Simulation summary

* gaseous ZnCl2(PH3)⁺, doublet, in loosely held pieces, cation of: dichloro(phosphine)zinc: ωB97X-D3(BJ) (remark: DFT may falsely share the charge between the ion's pieces) Hirshfeld charge on the Zn atom 0.64 e, least positive Hirshfeld charge on one Cl atom -0.20 e, most positive Hirshfeld charge on one Cl atom -0.08 e, Hirshfeld spin population on the Zn atom 0.01, lowest Hirshfeld spin population on one Cl atom 0.00, highest Hirshfeld spin population on one Cl atom 0.26
* gaseous ZnCl(NSi2H6), name: chloro(disilylamido)zinc: ωB97X-D3(BJ) Hirshfeld charge on the Zn atom 0.60 e, Hirshfeld charge on the Cl atom -0.29 e, Hirshfeld charge on the disilylamido ligand -0.30 e
* gaseous ZnCl2(NH3)⁺, doublet, cation of: amminedichlorozinc: ωB97X-D3(BJ) Hirshfeld charge on the Zn atom 0.62 e, Hirshfeld charge on each Cl atom -0.02 e, Hirshfeld charge on the ammine ligand 0.43 e, Hirshfeld spin population on the Zn atom 0.01, Hirshfeld spin population on each Cl atom 0.49, Hirshfeld spin population on the ammine ligand 0.00
* gaseous ZnMe(SiH3)⁻, doublet, anion of: methyl(silyl)zinc: ωB97X-D3(BJ) (remark: the ion is at best metastable) Hirshfeld charge on the Zn atom -0.04 e, Hirshfeld charge on the methyl ligand -0.43 e, Hirshfeld charge on the silyl ligand -0.53 e, Hirshfeld spin population on the Zn atom 0.63, Hirshfeld spin population on the methyl ligand 0.13, Hirshfeld spin population on the silyl ligand 0.24
* gaseous ZnCl2(OH2), name: aquadichlorozinc: ωB97X-D3(BJ) Hirshfeld charge on the Zn atom 0.48 e, Hirshfeld charge on each Cl atom -0.34 e, Hirshfeld charge on the aqua ligand 0.19 e
* gaseous ZnMe(GeH3), name: (germyl)(methyl)zinc: ωB97X-D3(BJ) Hirshfeld charge on the Zn atom 0.42 e, Hirshfeld charge on the methyl ligand -0.24 e, Hirshfeld charge on the germyl ligand -0.18 e
* gaseous ZnCl(OH), name: chloro(hydroxo)zinc: ωB97X-D3(BJ) Hirshfeld charge on the Zn atom 0.59 e, Hirshfeld charge on the Cl atom -0.29 e, Hirshfeld charge on the hydroxo ligand -0.30 e
* gaseous ZnMe(dmae), name: (2-dimethylaminoethoxo)(methyl)zinc: ωB97X-D3(BJ) Hirshfeld charge on the Zn atom 0.47 e, Hirshfeld charge on the methyl ligand -0.25 e, Hirshfeld charge on the 2-dimethylaminoethoxo ligand -0.22 e